1. clean W(110), reaction HfCp(NMe2)3 → Hf(C5H5)(NMe2)2* + NMe2* (HfCp(NMe2)3 = (cyclopentadienyl)tris(dimethylamido)hafnium) at a full inhibitor layer of benzenethiol (bound by PhSH → C6H5* + S* + ½ H2; 2.0 per nm²), 1.48 nm² supercell: r²SCAN+rVV10 (remark: the inhibitors move aside, over an unknown barrier) interatomic distance between the reacting hafnium and nitrogen atoms at the transition state 3.14 Å, interatomic distance between the reacting nitrogen and tungsten atoms at the transition state 2.18 Å
2. clean Cu(111), reaction [C4H10N]* + Hf(NMe2)4 → NMe2* + [C4H10N]Hf(NMe2)3 (Hf(NMe2)4 = tetrakis(dimethylamido)hafnium) at a full inhibitor layer of butylamine (bound by BuNH2 → C4H10N* + ½ H2; 6.1 per nm²), less one molecule per cell,, 1.48 nm² supercell: r²SCAN+rVV10 (remark: an inhibitor lifts off the surface, over an unknown barrier; includes a rearrangement of the surface) shorter reacting Hf-N distance at the transition state 2.07 Å, longer reacting Hf-N distance at the transition state 3.13 Å, interatomic distance between the reacting nitrogen and copper atoms at the transition state 5.34 Å
3. non-crystalline SiO2 with 4.1 surface OH groups per square nanometer, reaction [C2H2N3]* + HfCl4 → Cl* + [C2H2N3]HfCl3 at a full inhibitor layer of 1,2,4-triazole (bound by triazole + OH* → C2H2N3* + H2O; 3.4 per nm²), less one molecule per cell,, 1.45 nm² supercell: r²SCAN+rVV10 (remark: one patch of a glass that a learned potential made; the slab has a lower form) interatomic distance between the reacting hafnium and nitrogen atoms at the transition state 2.40 Å, interatomic distance between the reacting chlorine and silicon atoms at the transition state 2.13 Å, interatomic distance between the reacting hafnium and chlorine atoms at the transition state 2.73 Å, interatomic distance between the reacting nitrogen and silicon atoms at the transition state 2.65 Å